Calculated properties

Calculations on a vacancy on the gallium sublattice next to a tungsten-on-indium substitution in InGaZnO4 (P2/m, #10) (Ga and Zn ordered in rows, charge -1, spin 1/2, on the In site with 6 O at a mean 2.19 Å, about C1 symmetry, nucleus: W with 6 O at 1.80 to 2.10 Å, part of the defect and with the most spin) with PBEsol on HSE06 geometries (remark: transition-metal guests' couplings missed their lab check; sensitive to the k-mesh; much of the isotropic part may be the PAW potential's error; the PAW potential made test molecules' isotropic parts too large; the orbital term is left out, and may be large; the isotropic part lacks core polarization) yield an isotropic ¹⁸³W hyperfine coupling a of -21.7 MHz.